compound  theory  remark  shortest bond from adsorbate C to surface Si [Å]  shortest bond from adsorbate C to surface Ni [Å]  shortest bond from adsorbate N to surface Si [Å]  longest C-N bond length within the adsorbate [Å]  longest C-C bond length within the adsorbate [Å]  longest C-H bond length within the adsorbate [Å]
CH3C(CH)NC adsorbed on Ni/Si-terminated NiSi(111)  rev-vdW-DF2  the surface itself rearranges  1.86  2.12  1.81  1.43  1.50  1.10